First-principles data

Crystal & Case & Functional & ⁷⁵As nuclear quadrupole coupling constant [MHz] & Asymmetry parameter of the electric-field-gradient (EFG) tensor & Spin-up minus spin-down electron count in the atom's Voronoi cell [electrons] & p-projected spin magnetization within the atom's PAW sphere [electrons] \\
\hline
zinc-blende GaAs & tantalum in an interstitial position, charge +2, spin 3/2, about Td symmetry, nucleus: As with 4 Ga at 2.45 to 2.46 Å, 6.34 Å from the atom with the most spin, mean of 24 alike & HSE06 & 7.25 & 0.83 & 0.003 & 0.002 \\